First-principles data

We ran transition-state theory on r2SCAN+rVV10 on the reaction [C4H9S]* + MoOF4 → F* + [C4H9S]MoOF3* at a full inhibitor layer of butanethiol (bound by BuSH → C4H9S* + ½ H2; 5.9 per nm²), less one molecule per cell, on bare Mo(110) (1.54 nm² cell, gas at 10 Pa) (remark: not checked against measurements; a structure isn't fully relaxed; from a constrained structure, not a true saddle; the top may be a constrained point on the way into the layer; with estimated vibrations) and found that its lg(k_rev/s⁻¹), T = 400 °C is -0.6 and its log10 of the reactive sticking coefficient at 400 °C is 0.0.
When C substituting for Al in an off-center position in Re2Al in I4/mmm, No. 139 is calculated with PBEsol + defect scattering theory (remark: not checked against measurements; spin-orbit coupling would change it), the isotropic average of the dilute-limit defect resistivity per at.% is 16.0 μΩ cm per at.%.
When GaMe3 adsorbed on fluorinated monoclinic HfO2(001), with 7.6 bridging F per nm² (coverage 0.95 × 10¹⁴ cm⁻², molecular state) is calculated with rev-vdW-DF2//r2SCAN+rVV10 (remark: not checked against measurements; one of several forms of this termination; the surface is metastable, as it has a lower form), the electronic adsorption energy ΔE_ads, exothermic negative is -0.80 eV.
When an isolated 0.27 nm thick (110) slab of metallic rhodium in Fm-3m, No. 225 (2 monolayers) is calculated with r²SCAN, the N(EF) is 1.21 states/(eV atom).
When MoO2Cl2 adsorbed on a full inhibitor layer of 1,2,4-triazole (bound by triazole → C2H2N3* + ½ H2; 5.6 per nm²), less one molecule per cell, on bare TiN(100) (1.78 nm² cell, gas at 10 Pa) is calculated with transition-state theory on r2SCAN+rVV10 (remark: not checked against measurements; with estimated vibrations), the log10 θ_mol,eq (fractional, non-reactive) at 400 °C is -0.6.
When the gas-phase dissociative ionization e⁻ + ZnMeCl → ZnMe⁺ + Cl + 2 e⁻ is calculated with CCSD(T)//ωB97X-D3(BJ) (remark: not checked against measurements), the thermochemical threshold at 0 K is 11.98 eV.
We ran scalar-relativistic r2SCAN on the isolated neutral Sb–Hg diatomic system (zero of energy at infinitely separated atoms, lowest electronic state obtained) (remark: not checked against measurements) and found that its pair potential V(r) at r = 0.4 Å is 8794.9 eV, its pair potential V(r) at r = 0.45 Å is 6150.1 eV, its pair potential V(r) at r = 0.5 Å is 4456.2 eV, its pair potential V(r) at r = 0.6 Å is 2506.9 eV, its pair potential V(r) at r = 0.7 Å is 1453.9 eV and its pair potential V(r) at r = 0.8 Å is 870.6 eV.
When the band of the O-H stretch of weakly hydrogen-bonded OH bonded to two Al (3 modes per cell) at the reacting site after the step O-H* + HfCl4 → O-HfCl3* + HCl on hydroxylated (0001) surface of α-Al2O3 at a bridging OH coverage of 15.3 nm⁻² (in-plane cell area of 1.4 nm²) is calculated with GGA-PBEsol (remark: not checked against measurements; the product may have lower forms), the IR intensity per cell with the field normal to the surface is 310 km/mol.
When a Zn atom (bonded to 4 O; 3.85 Å from the defect) at an O vacancy (charge +2; the missing O was bonded to 2 In, 1 Ga and 1 Zn; nearest metals In at 2.4 Å, In at 2.5 Å, Zn at 2.6 Å, Ga at 2.8 Å and Zn at 2.9 Å) in amorphous multicomponent oxide with In, Ga and Zn cations in a mole ratio of 2:1:3 is calculated with r²SCAN (remark: such values missed their lab check; a learned potential made the glass), the ⁶⁷Zn NMR quadrupolar coupling parameter C_Q is 25.7 MHz and the quadrupolar asymmetry is 0.37.
We ran GGA-PBEsol on the band of the antisymmetric Si-O stretch of O bonded to two Si (one mode per cell) at the reacting site after the step O-H* + SiH2I2 → O-SiH2I* + HI on α-cristobalite SiO2(101) slab bearing 4.9 single silanols (≡Si-OH) per square nanometer of surface (in-plane cell area of 1.6 nm²) (remark: such values missed their lab check in r2SCAN+rVV10; the product may have lower forms) and found that its harm. freq. is 1140 1/cm.
We ran binary-encounter-Bethe (BEB) theory on Hartree-Fock orbitals with an ωB97M-V threshold on gaseous BiS (name: bismuth monosulfide) (remark: not checked against measurements) and found that its 50 eV total electron ionisation (EI) cross-section is 8.97 Å², its 70 eV total electron ionisation (EI) cross-section is 8.68 Å², its 100 eV total electron ionisation (EI) cross-section is 7.83 Å², its 200 eV total electron ionisation (EI) cross-section is 5.58 Å², its 500 eV total electron ionisation (EI) cross-section is 3.02 Å² and its 1000 eV total electron ionisation (EI) cross-section is 1.77 Å².
When the reaction cyclo[CH(SiH2)CHCHCHCH]* → (Cp)* + SiH2* on NiSi2(111) is calculated with non-spin-polarized r2SCAN+rVV10//rev-vdW-DF2 (remark: the same calculation in rev-vdW-DF2 missed its lab check; these minima needn't be the lowest), the ETS − E_min, with min the local minimum just before the transition state is 0.520 eV and the activation energy for the back reaction from the local minimum just after the saddle point is 0.840 eV.
When polar orthorhombic (Pca21) HfO2 with Ce on 6.25% of the cation sites ((001) film, +1% biaxial strain, Hf30Ce2O64 SQS cell, single domain, axis 1 = long axis, axis 3 ∥ P (fluorite reference)) is calculated with r2SCAN+rVV10 (remark: not checked against measurements), the e33 is -1.78 C/m², the e31 is -2.09 C/m², the e32 is -1.57 C/m², the e15 is -0.34 C/m² and the e24 is 0.55 C/m².
We ran ωB97M-V//ωB97X-D3(BJ) on the gas-phase dissociation GeH3(vinyl) → GeH3 + C2H3 (remark: not checked against measurements) and found that its BDE(0 K) is 3.62 eV.
When a Zn atom (bonded to 4 O; 3.73 Å from the defect) at an O vacancy holding one H (charge +1; as H on metal; the missing O was bonded to 3 In and 1 Ga; nearest metals Ga at 1.8 Å, In at 2.4 Å, In at 2.5 Å, In at 2.5 Å and Ga at 3.6 Å) in amorphous In-Ga-Zn oxide (In:Ga:Zn = 2:1:2) is calculated with r²SCAN (remark: not checked against measurements; a learned potential made the glass; without the cell's charged background, about 0.2 eV higher per unit of positive charge; with the core hole its sign may differ), the initial-state Zn 1s core-level binding energy shift relative to the Zn average in the defect-free film is -0.04 eV and the initial-state Zn 1s core-level shift (CLS) from the same atom's binding energy in the pristine structure is 0.00 eV.
When one Pt atom filling a monovacancy 2.2 Å beneath the W(110) surface is calculated with rev-vdW-DF2 (remark: this method missed its lab check on pure metals), the substitutional energy of Pt at the W site (μ_Pt and μ_W from the pure solids) is 0.80 eV and the energy of the impurity at this site relative to the same kind of site 4.4 Å deep (negative means more stable here) is -0.04 eV.
We ran PBEsol on rescaled r2SCAN geometries on the point defect He_i in nickel monosilicide in Pnma, No. 62 (in equilibrium with helium at 1 bar, assuming no compound precipitates) (remark: not checked against measurements) and found that its log₁₀ solubility of He (He/host atomic ratio) at 100 °C is -57.5, its log₁₀ solubility of He (He/host atomic ratio) at 400 °C is -34.9 and its log₁₀ solubility of He (He/host atomic ratio) at 800 °C is -24.5.
We ran LAK on r2SCAN geometries on an O atom (bonded to 3 In and 1 Zn; 2.61 Å from the defect) at an O vacancy holding one H (charge +1; as H on metal; the missing O was bonded to 4 In; nearest metals In at 2.1 Å, In at 2.2 Å, In at 2.8 Å, Zn at 3.2 Å and In at 3.2 Å) in amorphous oxide of In and Zn in the atomic ratio 1:1 (remark: such values missed their lab check; a learned potential made the glass; includes a lasting rearrangement of the glass) and found that its C_Q(¹⁷O) is 3.10 MHz.
When Si-Si bond cleavage in SiF3-Si(SiH3)3 (a cluster model of silicon) by OH⁻ in aqueous solution (explicit solvation by 3 further H2O, 1 mol dm⁻³ etchant, by an associative mechanism) is calculated with r2SCAN-D4/SMD//B3LYP-D4 (remark: this method missed its lab check; the change with temperature is unreliable), the log10 of the Eyring rate constant per bond (s⁻¹) at 80 °C and 1 M etchant is 5.6.
When Sb on S's site in 3R-MoS2 in R3m (on the 3a site with 3 Mo neighbours at a mean 2.40 Å) is calculated with DD-RSH-CAM (remark: this method missed its lab check), the most positive stable charge state is 0.00 e and the lower limit of the stable charge states is -1 e.
We ran PBE0-D3(BJ)//ωB97X-D3(BJ) on the electron-induced dipolar dissociation of gaseous BOCl into O⁻ and BCl⁺ (remark: not checked against measurements) and found that its thermochemical threshold at 0 K is 16.58 eV.
When [TiF5(OH)]²⁻ dissolved in water (octahedral, S = 0) is calculated with ωB97M-V/SMD//B3LYP-D4 with no outer waters, the smallest WBI between Ti and a bonded F atom is 0.57, the maximum Ti–F Wiberg bond index is 0.63 and the Ti–OH Wiberg bond index is 0.76.
When ruthenium metal in P63/mmc, No. 194 (uniaxial strain εzz, z ⊥ (0001), εxx = εyy = εxy = 0) is calculated with r²SCAN (remark: past the first instability in r2SCAN), the stored elastic energy at 9% elongation is 183.7 meV atom⁻¹, the stored elastic energy at 12% elongation is 302.8 meV atom⁻¹, the stored elastic energy at 15% elongation is 437.7 meV atom⁻¹, the stored elastic energy at 18% elongation is 581.0 meV atom⁻¹, the stored elastic energy at 21% elongation is 725.9 meV atom⁻¹ and the stored elastic energy at 24% elongation is 867.8 meV atom⁻¹.
When SiCl2SiCl3 adsorbed on CoSi(100) exposing both Co and Si atoms is calculated with optB88-vdW//rev-vdW-DF2 (remark: the same calculation in rev-vdW-DF2 missed its lab check; an adsorbate has partly split), the E_f [HCl(g)/SiH4(g)/H2(g) reference] is -6.19 eV.
We ran RPBE on the point defect C_Si in platinum silicide in Pnma, No. 62 (remark: not checked against measurements; the crystal distorts easily, so it may depend on the cell) and found that its formation energy relative to the most stable C site in the extreme Pt-rich limit, where a native defect has zero formation energy is 1.71 eV, its formation energy relative to the most stable C site in the extreme Si-rich limit, where a native defect has zero formation energy is 2.87 eV and its formation energy relative to the most stable C site, at the midpoint of the chemical potential range is 2.29 eV.
We ran PBE0-D3(BJ)//ωB97X-D3(BJ) on the gas-phase addition reaction of RuOF4 with CH3OH giving Ru(CH3O)(OH)F4 (remark: not checked against measurements; spin-contaminated) and found that its activation enthalpy ΔH‡ at 298 K for the triplet pathway from isolated reactants is 69.0 kJ mol⁻¹.
We ran transition-state theory on r2SCAN+rVV10 on the reaction [C4H8O]* + Ru(chd)(CO)3 → [C4H8O]Ru(chd)(CO)2* + CO (Ru(chd)(CO)3 = tricarbonyl(1,3-cyclohexadiene)ruthenium) at a full inhibitor layer of butanal (bound by butanal → C4H8O*; 0.9 per nm²) on NH2/NH-terminated amorphous Si3N4 (4.3 NH2/nm², 4.3 NH/nm²) (1.16 nm² supercell, gas pressure 10 Pa) (remark: not checked against measurements; a structure isn't fully relaxed; from a constrained structure, not a true saddle; its edge-sharing tetrahedra may be unusually reactive; one patch of a glass that a learned potential made; the slab has a lower form; with estimated vibrations) and found that its log10 of the forward prefactor in s⁻¹ at 250 °C, with the adsorbed state as the initial state is 13.1 and its log10 k_fwd (k_fwd in s⁻¹, adsorbed reactant) at 250 °C is -26.2.
When the point defect F_O in monoclinic zirconium oxide in P21/c, No. 14 (3-fold O site, q = +1, 1e20 cm⁻³ defects, no phonon-carrier scattering, isotropic average) is calculated with r2SCAN + T-matrix and Boltzmann transport (remark: this method missed its lab check on dopants that give free carriers; the defect's scattering is probably a little low; the host's anharmonic force constants fit less well than usual), the phonon thermal conductivity at 300 K with defect-induced force-constant changes but no mass difference is 10.5 W m⁻¹ K⁻¹.
When Ta migration by the interstitial mechanism in 4H-SiC in P63mc (path: the lowest for long-range travel within one plane, charge 0) is calculated with GGA-PBEsol (remark: a rival form or path lies close; the supercell may bias an open shell's anisotropy; not checked against measurements), the lowest eigenvalue of the saddle-point elastic dipole tensor relative to the orientation-averaged ground state (positive for lattice expansion) is -0.1 eV, the intermediate principal value of the saddle-point elastic dipole tensor relative to the orientation-averaged ground state (positive = expansive) is 4.2 eV and the largest eigenvalue of ΔPij = Pij(saddle) − ⟨Pij(ground state)⟩ averaged over orientations (positive for lattice expansion) is 10.2 eV.
When the gas-phase protolysis SiH(CH3)3 + HCl → SiCl(CH3)3 + H2 is calculated with transition-state theory with Eckart tunneling on ωB97M-V//ωB97X-D3(BJ) (remark: this method missed its lab check on rates), the log10 rate constant (cm3 molecule-1 s-1, 100 °C, high-P limit) is -30.8, the log10 rate constant (cm3 molecule-1 s-1, 200 °C, high-P limit) is -27.0, the log10 rate constant (cm3 molecule-1 s-1, 300 °C, high-P limit) is -24.5 and the log10 rate constant (cm3 molecule-1 s-1, 400 °C, high-P limit) is -22.7.
We ran RPBE//r2SCAN+rVV10 on the reaction 1/2 Cl2(g) → Cl(surface) on Cl/Pt(110) with 2.3 Cl atoms nm⁻² adsorbed on the originally clean surface (surface area of 0.87 nm² per cell) (remark: r2SCAN+rVV10 missed its lab check; its electronic state is in doubt; r2SCAN+rVV10's magnetism here may be an artefact) and found that its ΔEr averaged over coverage from 0 to this value is -1.59 eV and its mean differential reaction energy over the coverage step from 1.1 per nm² to this coverage is -1.59 eV.
We ran PBEsol ΔSCF on r2SCAN+rVV10 geometries on an F atom (in C2H2F3O2; bonded to C; one of 3 alike) of reacted CF3COOH (turned into C2H2F3O2 (with H from the slab, on Si)) on dimerized (100) surface of Si0.5Ge0.5 with (2×1) periodicity and one hydrogen atom adsorbed on each dimer atom (coverage 0.82 × 10¹⁴ cm⁻²) (remark: not checked against measurements; one random arrangement of the alloy; other products may be lower) and found that its F 1s binding energy shift relative to F bonded to C in gas-phase CF3COOH is -1.64 eV.